When Y3RuGa3Si2 [P-62m, No. 189] is calculated with DFT-r2SCAN, the average interband ε₂ between 800 and 2500 nm is 19.
We ran DFT-r2SCAN on Pd4AgP [C2/c, No. 15] and found that its average interband ε₂ between 800 and 2500 nm is 34.
We ran DFT-r2SCAN on Mg2Ag6In [P42/mnm] and found that its average interband ε₂ between 800 and 2500 nm is 32.
We ran DFT-r2SCAN on Co5Pt [Cmmm] and found that its average interband ε₂ between 800 and 2500 nm is 50.